Simulation summary

Within r2SCAN, Sc<sub>3</sub>Au<sub>2</sub>AlZn<sub>3</sub> [Cm] (remark: doubtful: the cell and its end members may not have kept one structure) is found to have an energy relative to the composition-weighted average of Sc<sub>3</sub>Au<sub>2</sub>Zn<sub>4</sub> and Sc<sub>3</sub>Au<sub>2</sub>Al<sub>4</sub> in their C2/m forms of -11.03 meV/atom.